Calculated properties

| Crystal | Space group | Case | Theory | Remark | Result |
|---|---|---|---|---|---|
| TaNbPt4 | Cmmm | - | r2SCAN+SOC | doubtful: it includes the strain energy of another functional's geometry | excess enthalpy over a mechanical mixture of I4/mmm TaPt₂ and I4/mmm NbPt₂ 0.193 meV/atom |
| lanthanum ruthenium zinc carbide LaRu₂Zn₂C | P4/mmm | - | PBEsol | - | DOS within ~0.4 eV of E_F 0.486 states/eV per atom |
| Nb₃Cu₂ intermetallic | I4/mmm | (110) face, slab thickness = 4.6 Å | PET-MAD-S 1.6 (machine-learned potential) | - | surface energy σ 2.00 J/m^2 |
| scandium manganese carbide ScMn₂C₂ | Fddd | - | SG4 | - | mean atomic volume 10.4 Å^3/atom |
| Y₃Te₂Se(110) slab | I4/mmm | slab thickness = 8.9 Å | LDA | doubtful: it includes the strain energy of another functional's geometry | surface energy σ 0.60 J/m^2 |
| tantalum tungsten molybdenum nitride Ta₂WMo₃N₄ | P4mm | - | PBEsol | without LO-TO splitting | highest phonon wavenumber at q = 0 (without LO–TO splitting) 604 cm⁻¹ |
| O1-NiO₂ | - | Pd at the Ni position (Pd_{Ni}), 1 out of 18 | TM | doubtful: it includes the strain energy of another functional's geometry | energy of substitution 1.31 eV |
| hafnium vanadium oxide HfVO₄ | P2₁/c | (001) face, slab thickness = 9.7 Å | r²SCAN | - | E_vac − E_VBM 5.53 eV |
| strontium indium oxide Sr₉In₃O₂ | P3̄ | Pb at the In position (Pb_{In}) (site 1 of 2), 1 out of 9 | PET-MAD-S 1.6 (machine-learned potential) | - | energy of substitution -0.80 eV |
| CaAg₂SiS₄ | I222 | - | PBEsol | - | direction-averaged hole mass m_h (harmonic mean) 0.350 mₑ; median photon energy hν for optical transitions 5.121 eV |
| Cd₃Pb₅Sn₂Se₄Te₆ | C2 | - | r²SCAN | - | heat of formation -0.47 eV atom⁻¹ |
| barium iridium rhodium silicide BaIrRhSi₂ | I4̄m2 | neutral Rh-site vacancy (V_{Rh}), 25 atoms/cell | PBEsol | - | DOS within ~0.4 eV of E_F 0.320 states/eV per atom |
| orthorhombic PtSi | - | Nb at the Si position (Nb_{Si}), 1 out of 16 | SOGGA | - | DOS within ~0.4 eV of E_F 0.307 states/eV per atom |
| barium gold germanide Ba₂Au₆Ge₃ | P6̄2m | (101̄0) face, slab thickness = 13.6 Å | r2SCAN+SOC | doubtful | DOS within ~0.2 eV of E_F 0.397 states/eV per atom |
| NaLi₃Po₄Se₄S₄ | C222 | - | PBEsol | - | mean atomic volume 23.5 Å^3/atom |
| YPtAg₂ intermetallic | I4/mmm | (100) face, slab thickness = 4.0 Å | WC | - | work function φ 2.99 eV |
| gallium aluminum nitride GaAl₄N₅ | I4/m | (110) face, slab thickness = 9.1 Å | LDA | - | E_vac − E_VBM 5.13 eV |
| ZrCuSn intermetallic | P6₃mc | - | r2SCAN+D3(BJ)-ATM | - | DOS within ~0.2 eV of E_F 0.409 states/eV per atom |
| NiAu₂In intermetallic | I4/mmm | (100) face, slab thickness = 6.1 Å | BEEF-vdW | doubtful: it includes the strain energy of another functional's geometry | surface energy σ 0.81 J/m^2 |
| MoCo₂ intermetallic | P6₃/mmc | - | PBEsol+DMFT | - | largest screened d-shell local moment in the paramagnetic phase 0.302 Bohr magnetons; largest instantaneous d-shell magnetic moment 1.786 Bohr magnetons; quasiparticle mass enhancement factor m*/m_b 1.452 |
| Au5Zn4Ge | P4/mmm | (110) surface, 9.1 Å film | optPBE-vdW | - | computed band-gap energy 0.00 eV |
| Ta3B4 | Immm | - | HSEsol | - | DOS within ~0.4 eV of E_F 0.227 states/eV per atom |
| tin platinum oxide SnPtO₄ | I4₁md | - | MS-B86bl | - | computed largest spacing between adjacent energy levels near the Fermi level 1.071 eV; computed electronic gap between occupied and empty levels 1.071 eV |
| zirconium sulfide Zr₂S₃ | C2/m | (010) face, slab thickness = 16.1 Å | HSE06 | - | DOS within ~0.2 eV of E_F 0.334 states/eV per atom |
| InGaSSe | R3m | Co at the In position (Co_{In}) (next to 1 Ga and 3 S), 25% Co-doped | rVV10 | doubtful: the moment doesn't fit the electron count, so bands are partly filled on this k-mesh | M_tot per cell 1.188 Bohr magnetons; maximum atom-resolved spin moment 0.941 Bohr magnetons |
| Nb₂Mo₆CN₇ | P3m1 | P at the N position (P_{N}) (site 6 of 7), 3.57% P-doped | r²SCAN | - | mean distance between the dopant and its 6 nearest neighbours 2.350 Å |
| Ni3Sn-type UPt₃(0001) slab | - | slab thickness = 9.9 Å | LDA | - | DOS within ~0.2 eV of E_F 1.900 states/eV per atom; electron spin polarization in an energy window around E_F 75.67 %; maximum atom-resolved spin moment 1.518 Bohr magnetons |
| K₅AuO₂Te | P4/mmm | - | r2SCANh | - | mean atomic volume 29.6 Å^3/atom |
| barium titanium oxide BaTiO₃ | C2/m | (001) face, slab thickness = 12.1 Å | r2SCAN+D3(BJ)-ATM | - | surface energy σ 0.84 J/m^2 |
| K2PtCl6-type K₂TiCl₆(111) slab | - | slab thickness = 5.6 Å | r2SCAN+rVV10 | - | E_vac − E_CBM 4.60 eV |
| zirconium tin telluride ZrSn₃Te₈ | P2/m | - | rev-vdW-DF2 | - | mean atomic volume 31.6 Å^3/atom |
| V₅RhPt₄ intermetallic | P4/mmm | (110) face, slab thickness = 7.6 Å | AM05 | doubtful: it includes the strain energy of another functional's geometry | surface energy σ 3.16 J/m^2 |